* indium adatom on ruthenium (10-10): GGA-PBEsol shortest interatomic distance to Ru at the equilibrium adsorption site (lowest in energy) 2.76 Å, zad − z_top(clean) at the lowest-energy site 1.78 Å, q_Bader at the most stable adsorption site 0.33 e, magnitude of the adatom's Hirshfeld magnetic moment (spin only) at the lowest-energy site 0.00 μB
* single lead adatom on a bare RuAl(110) surface: rev-vdW-DF2 adatom–Ru bond length (shortest) at the lowest-barrier diffusion transition state 2.57 Å, height above the topmost atom of the clean surface at the saddle point of the lowest-barrier hop 2.52 Å, Bader charge at the saddle point of the lowest-barrier hop 0.39 e, magnitude of the adatom's Hirshfeld magnetic moment (spin only) at the easiest hop's transition state 0.00 μB